Calculated properties

[r2SCAN meta-GGA] yttrium boride (Y2B5) in P21/c, (001) surface plane, outermost layer a half-occupied layer of Y, subsurface B, Y, B, B, 2 B, 2 B, B, B, Y, B and 2 Y: outward relaxation of surface Y atoms relative to the slab center = -0.08 angstrom
[r2SCAN meta-GGA] NpAu2Si2 in I4/mmm, (101) surface, ending in half a plane of Np over Au: outward relaxation of surface Np atoms relative to the slab center = -0.27 angstrom